DFT results

Q: What does GGA-PBEsol give for CaS2 (calcium disulfide) (Pna21)?
A: The directional harmonic mean hole mass ⟨1/m_h*⟩⁻¹ is 0.652 m_e.

Q: What does r²SCAN give for the vanadium tantalum sulfide VTaS4 (P2/c)?
A: The frequency of the lowest Γ-point optical mode (negative values denote imaginary frequencies) is -75.74 cm⁻¹.

Task: estimate the rVV10 result for the niobium tungsten molybdenum sulfide NbWMoS6 (Cm).
Answer: frequency of the lowest Γ-point optical mode (negative values denote imaginary frequencies) 104.2 cm⁻¹

Q: What does HSEsol give for SrCa3Po4 (Pm-3m) (+0.5% biaxial strain in the (110) plane)?
A: The energy at which optical absorption first reaches 10 per micrometre is 3.019 eV, the power reflection coefficient at 589 nm is 22.76 %, the index of refraction at 589 nm is 2.825, the extinction coefficient k at 589 nm is 0.000, the index of refraction at 193 nm is 1.803 and the extinction coefficient k at 193 nm is 2.399.

Task: estimate the mBEEF result for Hf3Ga2 intermetallic (P4/mbm).
Answer: calculated bandgap 0.00 eV

Task: estimate the GGA-PBEsol result for the sodium lithium zinc oxide NaLiZnO2 (P3m1) (uniaxial strain ∥ [0001]: -2.4%).
Answer: volume per atom 10.7 Å3/atom

Q: What does r²SCAN give for Ba2Mg4InSn3 intermetallic (P-4m2)?
A: The volume per atom is 29.2 Å3/atom.

Task: estimate the r²SCAN result for the scandium copper oxide Sc3CuO (Cmcm) (at 3 GPa).
Answer: density of electronic states g(E) within roughly 0.2 eV on either side of the Fermi level 0.820 states/eV per atom

Q: What does CHGNet 0.3.0 (machine-learned potential) give for AsO8VY2 (I-4)?
A: The volume per atom is 12.2 Å3/atom.

Q: What does PET-OMat-S (machine-learned potential) give for FeRh7 intermetallic (I4/mmm)?
A: The frequency of the lowest Γ-point optical mode (negative values denote imaginary frequencies) is 127.0 cm⁻¹.

Task: estimate the GGA-PBEsol result for CoPdNi intermetallic (Imm2) (biaxially strained by -1.6% in the (001) plane).
Answer: avg. in-plane stress (+ = tension) -6.009 GPa

Q: What does B1WC give for the sodium lithium actinium antimonide NaLi2AcSb2 (P-3m1)?
A: The calculated bandgap is 0.97 eV.

Q: What does GGA-PBEsol give for MgO5Te2 (C2/c)?
A: The directional harmonic mean hole mass ⟨1/m_h*⟩⁻¹ is 2.542 m_e.

Task: estimate the GGA-PBEsol result for the cesium magnesium cadmium arsenide CsMg2Cd2As3 (Pmmm).
Answer: directional harmonic mean hole mass ⟨1/m_h*⟩⁻¹ 0.196 m_e, G_VRH 18.71 GPa, Young's modulus (Voigt–Reuss–Hill average) 46.47 GPa, energy difference ΔE with respect to the P-4m2 phase 0.17 meV per atom and ν_H 0.242

Q: What does r²SCAN give for BaMn2Al2 intermetallic (I4/mmm)?
A: The polycrystalline transverse sound velocity is 2.543 km/s and the Θ_D (elastic) is 290.8 K.

Task: estimate the r2SCAN+SOC result for Mg4La2PtZn (Amm2).
Answer: density of electronic states g(E) within roughly 0.2 eV on either side of the Fermi level 0.576 states/eV per atom

Q: What does HISS give for the strontium scandium sulfide SrScS2 (R-3m)?
A: The calculated bandgap is 0.00 eV.

Task: estimate the PBEsol+DMFT result for BaNiPdP4 (I-4m2) (-0.5% uniaxial strain along [100]).
Answer: largest long-lived d-shell local moment in the paramagnetic state 0.068 μ_B, largest instantaneous d-shell moment m_inst 0.978 μ_B and m*/m_band 1.112

Q: What does r2SCAN+rVV10 give for Pb2AlBiO6 (Fm-3m)?
A: The average electron effective mass is 0.24 m_e.

Q: What does GGA-PBEsol give for Mo5Co3Ni2 intermetallic (Cm) (at 10 GPa)?
A: The density of electronic states g(E) within roughly 0.2 eV on either side of the Fermi level is 1.071 states/eV per atom.

Q: What does PET-OMat-S (machine-learned potential) give for the hafnium copper silver sulfide Hf3Cu2AgS8 (R-3m)?
A: The G_VRH is 19.45 GPa, the Young's modulus (Voigt–Reuss–Hill average) is 53.67 GPa, the elastic stiffness c11 is 132.7 GPa, the elastic stiffness c12 is 56.82 GPa, the elastic stiffness c13 is 48.68 GPa and the elastic stiffness c33 is 104.1 GPa.

Q: What does r2SCAN0 give for BaCa5ZrO8 (Immm)?
A: The calculated bandgap is 6.12 eV.

Q: What does PET-OMat-S (machine-learned potential) give for PbSe2Te4Zn5 (P3m1)?
A: The volume per atom is 29.9 Å3/atom.

Task: estimate the GGA-PBEsol result for Ga2GeNi12Ta (I4/mmm) (biaxially strained by -3% in the (001) plane).
Answer: volume per atom 10.9 Å3/atom